Simulation summary

r2SCAN+rVV10 gives a free-standing (110) film of 5 cation layers cut from polar orthorhombic (Pmn21) HfO2 (indexed on a 3.4 × 5.1 × 3.8 Å cell, at -1.5% biaxial strain, bare) (remark: not checked against measurements) a bulk in-plane stress parallel to the 7.12 Å cell axis at the film's strain (negative if compressive) of -5.87 GPa, a bulk stress σyy at the same strain (y in-plane and perpendicular to the 7.12 Å cell edge, tension positive) of -4.95 GPa, an abs(σxy) of the bulk at equal strain (x ∥ 7.12 Å cell edge, xy = film plane) of 0.92 GPa, a tensile surface stress along the 7.12 Å in-plane lattice vector (compression negative) of 5.32 N/m, a transverse surface stress (90° to the 7.12 Å cell axis, tensile > 0) of 4.63 N/m and a shear surface stress abs(f12) (axis 1 along the 7.12 Å lattice vector) of 0.66 N/m.